compound  system  method  remark  result
zinc-blende-structure ZnS(110) with one H<sub>2</sub>S on each top Zn, two intact for every one split into SH and H  reaction S-H* + InMe3 → S-InMe2* + CH4 (first ligand exchange), 1.22 nm² surface cell  r2SCAN+rVV10  -  Bader charge of the reacting H atom at the transition state 0.25 e; Bader charge of the reacting In atom at the transition state 1.28 e; Bader charge of the reacting C atom at the transition state -0.42 e
hydroxylated α-Al2O3(0001), with 15.3 bridging OH per nm²  reaction O-H* + Al(iBu)3 → O-Al(iBu)2* + isobutane (first ligand exchange), 1.37 nm² cell  r2SCAN+rVV10  charges from the smooth valence density  Bader charge of the reacting H atom at the transition state 0.54 e; Bader charge of the reacting Al atom at the transition state 2.35 e; Bader charge of the reacting C atom at the transition state -0.47 e
SiO<sub>2</sub>(101) (α-cristobalite, 4.9 NH<sub>2</sub>/nm²)  reaction N-H* + ZrCp(NMe2)3 → N-Zr(C5H5)(NMe2)2* + HNMe2 (first ligand exchange), 1.63 nm² supercell  r2SCAN+rVV10  the surface is metastable, as it has a lower form; charges from the smooth valence density  Bader charge of the reacting H atom at the transition state 0.49 e; Bader charge of the reacting Zr atom at the transition state 2.32 e